Calculated properties

Q: What does HSE06 hybrid DFT give for HfVO4 in P21?
A: The magnetic moment is 0.2 Bohr magnetons per atom.

Q: What does GW (G₀W₀@PBE) give for TiSiO4 in F-43m?
A: The calculated Eg is 7.1 eV.